{"compound": "oxygen vacancy in amorphous mixed In–Mg oxide, metal ratio In:Mg = 5:1", "system": "18 electron-trapping sites sampled, Fermi level at the CBM", "method": "HSE06 (relaxed in HSE06)", "remark": "a learned potential made the glass; not checked against measurements", "percentage of sites whose stable charge state is +2 [%]": 100}
{"compound": "missing oxygen atom in amorphous In-Ga-Sn oxide with In, Ga and Sn in the atomic ratio 1:1:1", "system": "12 electron-trapping sites sampled, Fermi level at the CBM", "method": "DD-PBE0", "remark": "a learned potential made the glass; not checked against measurements", "percentage of sites whose stable charge state is +2 [%]": 58, "percentage of sites whose stable charge state is 0 [%]": 42}